DFT results

r2SCAN meta-GGA run on Mn2Si (space group C2/m) finished: net magnetic moment = 1.61 μB per atom
r2SCAN meta-GGA run on LiB6C (space group Cmce, No. 64) finished: volume = 6.9 Å³ per atom
r2SCAN+rVV10 run on Rb3NaRuBr6 (space group R-3c, No. 167) finished: bulk modulus = 20 GPa
r2SCAN meta-GGA run on Sc2GeSe (space group I41/amd, No. 141) finished: shear modulus = 55 GPa, Young's modulus = 134 GPa
a calculation of effective masses (r2SCAN on HSE06's structure, without spin-orbit coupling) run on Ba2Ge3SiO10 (space group P21) finished: electron mass in the lightest direction = 0.49 mₑ, electron mass in the heaviest direction = 0.53 mₑ, density-of-states mass of the electrons = 0.49 mₑ, electrons' distance to the next band at their edge = 0.85 eV, electrons' least distance to the next band, among the states near their edge = 0.59 eV, distance from the electrons' edge to the other spin's = 0.00 eV
r2SCAN+rVV10 run on BiV4O8(AsO4)3 (space group P-4, No. 81) finished: formation energy = -1.79 eV per atom
HSE06 hybrid DFT run on La3Ag3Sb4 (space group I-43d, No. 220) finished: calculated least direct gap = 0.93 eV, calculated band gap with spin-orbit coupling = 0.68 eV
r2SCAN meta-GGA run on (001)-oriented TaNi2Te2 surface (space group Pnma, No. 62), no spin finished: work function = 4.43 eV
r2SCAN+rVV10 run on KGa3Ge (space group I4mm, No. 107) finished: volume = 21.3 Å³ per atom
r2SCAN meta-GGA run on ZrPt (space group P63/mmc, No. 194) finished: bulk modulus = 149 GPa
r2SCAN meta-GGA run on MnRh2Ga2Al2 (space group P4mm, No. 99) finished: density = 7.21 g/cm³, energy above competing phases = 141 meV/atom, cohesive energy = 4.46 eV/atom, states at Fermi level = 0.30 per eV per atom
r2SCAN meta-GGA run on NiCu2Ag3Al2 (space group P4/nmm, No. 129) finished: net magnetic moment = 0.00 μB per atom
r2SCAN meta-GGA run on MnFe6Co4Al (space group Pmm2, No. 25) finished: bulk modulus = 173 GPa
r2SCAN meta-GGA run on FeGa (space group C2/m) finished: largest atomic moment = 2.57 μB, magnetisation = 0.00 T, size of the spin polarisation at Fermi level = 0.00 %, lead of parallel spins over the best other order = -5.3 meV per magnetic atom
r2SCAN meta-GGA run on (101)-oriented VMnP surface (space group Pnma, No. 62) finished: surface energy = 2.13 J/m²
r2SCAN meta-GGA run on Zr3Cd2B4 (space group P-3m1, No. 164) finished: bulk modulus = 135 GPa
r2SCAN+rVV10 run on (310)-oriented Zn26SnTe27 surface (space group Cm, No. 8) finished: surface energy = 0.39 J/m²
r2SCAN+rVV10 run on Li2Mg3F8 (space group P43212) finished: calculated band gap = 7.36 eV
r2SCAN meta-GGA run on Ba2Cd3O5 (space group Immm, No. 71) finished: bulk modulus = 102 GPa
r2SCAN+rVV10 run on carbon oxysulfide (space group R3m, No. 160) finished: bulk modulus = 8 GPa
HSE06 hybrid DFT run on samarium dioxycarbonate (space group C2/c, No. 15) (remark: 4f levels left out) finished: calculated band gap = 5.81 eV
r2SCAN meta-GGA run on D019 Fe3Sn finished: density = 8.38 g/cm³, energy above competing phases = 64 meV/atom, cohesive energy = 4.25 eV/atom, states at Fermi level = 0.56 per eV per atom
r2SCAN+rVV10 run on TlGa2(BO3)3 (space group P-62c, No. 190) finished: density = 6.07 g/cm³, energy above competing phases = 28 meV/atom, cohesive energy = 5.66 eV/atom
r2SCAN+U run on NiMn3Ge4O16 (space group Immm, No. 71) finished: largest atomic moment = 2.57 μB, magnetisation = 0.00 T, lead of parallel spins over the best other order = -7 meV per magnetic atom
DD-RSH-CAM with spin-orbit coupling run on BiAlO3 (space group R-3, No. 148) finished: calculated band gap = 5.17 eV
HSE06 hybrid DFT run on K3CuTe2 (space group R-3c, No. 167) finished: volume = 41.4 Å³ per atom
r2SCAN meta-GGA run on CrTi4N5 (space group C2/m, No. 12), H interstitial defect finished: binding energy of one added H atom = -2.32 eV, volume that one added H atom takes up = 4.2 Å³, change of the cell's net moment with one H atom added = 0.00 μB
r2SCAN meta-GGA run on LiMo2N3 (space group P6322, No. 182) finished: formation energy = -0.79 eV per atom
HSE06 hybrid DFT run on Na4ZnTeO6 (space group C2/m, No. 12) finished: calculated band gap = 3.76 eV
r2SCAN meta-GGA run on (0001)-oriented Ru3Cd surface (space group P-3m1, No. 164) finished: surface energy = 0.36 J/m²
a learned potential, on a structure that the potential relaxed and DFT didn't run on BaPtAs2 (space group Cmcm, No. 63) finished: volume by a learned potential, on a structure that it relaxed and DFT didn't = 22.78 Å³ per atom, formation energy by a learned potential, on a structure that it relaxed and DFT didn't = -0.926 eV per atom, energy above rivals by a learned potential, on a structure that it relaxed and DFT didn't = 12 meV per atom
r2SCAN meta-GGA run on YIr3 (space group R-3m, No. 166) finished: density = 15.75 g/cm³, energy above competing phases = 9 meV/atom, cohesive energy = 7.00 eV/atom, states at Fermi level = 0.93 per eV per atom